{"formula": "CH₃CH on the Si/Ti-terminated (0001) surface of Ti₅Si₃", "xc": "RPBE//rev-vdW-DF2", "remark": "the same calculation in rev-vdW-DF2 missed its lab check; its magnetic state may differ from rev-vdW-DF2's; the program warned about an electronic state", "ΔE_form (ref. CH₄(g) and H₂(g)) [eV]": 1.36}
{"formula": "a-In₂O₃ + 1 H2O (incorporated molecularly or as 2 OH)", "case": "at a site beside a void where it rests at charge 0 as two hydroxyls, with O bonded to In at 2.20 Å, In at 2.23 Å, and O bonded to In at 2.20 Å, In at 2.35 Å, In at 2.42 Å, Fermi level at the conduction band minimum, against water vapour", "xc": "HSE06", "remark": "a learned potential made the glass; not checked against measurements, and a related check on crystals missed; without dispersion; one site in one model", "defect formation energy, q = 0 [eV]": -1.23}
{"formula": "H_O (one H on an O site) in amorphous InGaZnO₄", "case": "site-averaged, EF at the CBM, relative to ½O₂ and ½H₂", "xc": "HSE06 (relaxed in HSE06)", "remark": "a learned potential made the glass; not checked against measurements", "defect formation energy, q = +1 [eV]": 3.13}
{"formula": "vacant O site near the boundary between non-crystalline Al₂O₃ and non-crystalline In₃GaZn₂O₈", "case": "distance to interface 2 = 2.1 Å, in a-Al₂O₃, Al coordination number 2, EF − E_VBM(a-In₃GaZn₂O₈) = 0, μ from the O₂ molecule", "xc": "r2SCAN", "remark": "one site in one model; not converged with the cell's size; a lower structure may be missing; not checked against measurements", "formation energy (q = +2) [eV]": 1.47}